formula  space group  system  functional  remark  result
Hf1 Se6 Sn2  R3̄  2D sheet, 1 layer  r²SCAN+D3(BJ)  -  E_vac − E_VBM 6.43 eV
Ag2 Ca5 Cd1  Fmmm  Hg on the Ag site (Hg_Ag), 1 in 8  DFT (PBEsol)  -  electronic DOS in a window of about ±0.4 eV centered on the Fermi energy 0.735 states/eV per atom
Cd1 Se2 Te2 Zn3  P3m1  (112̄0) facet, 6.3 Å film  HSE06 hybrid DFT  -  surface formation energy 0.20 J m-2
Hf2 Ni1 Pd1 Si4  Pm  Sb on the Si site (Sb_Si) (site 4 of 4), 1 in 16  r2SCAN meta-GGA  -  a-axis length 6.067 Å; lattice parameter b 3.074 Å; cell length c 6.814 Å; mean dopant-site bond length (CN = 10) 2.870 Å; relative variation of the volume per atom 2.247 %
PtGaAl4  I41/amd  (110) surface, 10.5 Å film  PET-OMat-S (machine-learned potential)  -  surface formation energy 1.10 J m-2
4H-SiC  -  Fe on the Si site (Fe_Si) (site 2 of 2), 1 in 16  r2SCAN meta-GGA  -  a-axis length 3.079 Å; cell length c 10.08 Å; mean dopant-site bond length (CN = 4) 1.901 Å; relative variation of the volume per atom 0.187 %
Au2 Ga1 Ti1  P4/mmm  neutral Au vacancy defect (Vac_Au), 32-atom cell  DFT (PBEsol)  -  mean outward relaxation of the nearest neighbours around the defect -0.061 Å; displacement d_max of the most displaced host atom 0.307 Å
Sn2 V1  P6₄22  (0001) facet, 9.7 Å film  DFT (PBEsol)  doubtful  mean nearest-neighbour (NN) spacing 2.790 Å; film thickness measured between the outermost atomic centers 7.644 Å; minimum interatomic distance 2.713 Å
SrAu2Ag2  I4/mmm  -  r²SCAN+SOC  -  electronic DOS in a window of about ±0.4 eV centered on the Fermi energy 0.327 states/eV per atom
Cd2 S2 Te1 Zn1  Cm  -  Stillinger-Weber (force field)  -  min. optical phonon freq. at Γ (imag. as negative) 84.40 cm-1
Cu1 Ti5  Cmmm  (100) facet, 6.0 Å film  optB88-vdW  doubtful: it includes the strain energy of another functional's geometry  surface formation energy 1.90 J m-2
Se1 Te2 Y3  I4/mmm  (110) facet, 8.9 Å film  r²SCAN+SOC  doubtful: it includes the strain energy of another functional's geometry  surface formation energy 0.44 J m-2
Al5 As6 Ga3 P2  R3m  In on the Al site (In_Al) (site 4 of 5), 1 in 15  HSE06 hybrid DFT  -  computed largest E_g near the Fermi energy 1.841 eV; computed electronic gap between occupied and empty levels 1.841 eV
NiB  C2/c  Cl substituting for B, 1 in 16  DFT (PBEsol)  -  substitution energy 4.64 eV
HfTaGe  P4/nmm  (001) surface, 7.4 Å film  r2SCAN meta-GGA  -  surface formation energy 2.27 J m-2
F1 Ir1 S1  R3m  I on the S site (I_S), 1 in 16  rVV10  -  total magnetization of the cell 0.991 Bohr magnetons; maximum spin magnetic moment on a single atom 0.135 Bohr magnetons
Hf2 Ir3 Mg1  P4/mmm  (101) facet, 12.0 Å film  DFT (PBEsol)  -  work function φ 3.80 eV
1T-NbS₂  -  -  DFT-LDA  -  electronic DOS in a window of about ±0.4 eV centered on the Fermi energy 0.527 states/eV per atom
Pd2Al  Pnma  (001) surface, 7.8 Å film  MEAM (force field)  -  surface formation energy 1.63 J m-2
In1 Li2 Sb1 Se4  I4̄m2  -  HISS  -  electronic DOS in a window of about ±0.4 eV centered on the Fermi energy 0.055 states/eV per atom
In2 Mn1 Zr6  P6̄2m  neutral Zr vacancy defect (Vac_Zr) (14-fold site), 27-atom cell  DFT-LDA  -  electronic DOS in a window of about ±0.4 eV centered on the Fermi energy 1.063 states/eV per atom
CrZn3Ir5  Imm2  -  DFT-LDA  doubtful: it includes the strain energy of another functional's geometry  enthalpy of mixing ΔH_mix from the I4/mmm end members CrIr₈ and CrZn₈ -46.36 meV per atom
Ag1 Nb1 O3  P2₁/c  -  DFT (PBEsol)  -  enthalpy of formation -1.90 eV/atom
Cl1 H1 O1 Sr1  P6₃mc  (112̄0) facet, 8.2 Å film  HSE06 hybrid DFT  -  computed VBM–CBM gap 5.72 eV
Fe1 Ga3 Ge2 La3  P6̄2m  (101̄0) facet, 6.2 Å film  r²SCAN+rVV10  -  computed VBM–CBM gap 0.00 eV
Al2 Ga2 Mg1 O8 Zn1  Imm2  neutral Mg-on-Ga antisite (Mg_Ga), 28-atom cell  r2SCAN meta-GGA  -  computed largest E_g near the Fermi energy 4.407 eV; computed electronic gap between occupied and empty levels 0.000 eV
Al1 Ni1 S2  I4̄2d  (110) facet, 3.7 Å film  DFT-LDA  -  magnetic moment per atom 0.25 μB/atom
TaPt8  I4/mmm  (110) surface, 11.8 Å film  BEEF-vdW  -  electronic DOS in a window of about ±0.2 eV centered on the Fermi energy 1.000 states/eV per atom
Al4 In1 P1 Sb4  I4̄  (100) facet, 9.6 Å film  r2SCAN meta-GGA  -  E_vac − E_VBM 5.08 eV
Co2 Cr2 Ta1 V3  I4mm  -  DFT (PBEsol)  -  magnetic moment per atom 0.20 μB/atom
B12 Ba1 Y1  Fm3̄m  -  r2SCAN meta-GGA  -  a-axis length 8.346 Å
inverse spinel CuGa₂O₄  Imma  Si on the Ga site (Si_Ga) (4-fold site), 1 in 8  vdW-DF2  -  total magnetization of the cell 3.042 Bohr magnetons; maximum spin magnetic moment on a single atom 0.527 Bohr magnetons